Computed values

amorphous InGaZnO4 (cooled at 270 K/ps), O atom (bonded to 1 In and 2 Zn; 2.75 Å from the defect) at interstitial H (charge -1; as H on metal; nearest metals Zn at 1.6 Å, Zn at 2.0 Å, In at 2.7 Å, Ga at 2.8 Å and Zn at 3.1 Å)
functional: HSE06 on r²SCAN geometries
remark: such values missed their lab check; a learned potential made the glass; usually not the lowest form at this charge; includes a lasting rearrangement of the glass
¹⁷O QCC (C_Q): 3.49 MHz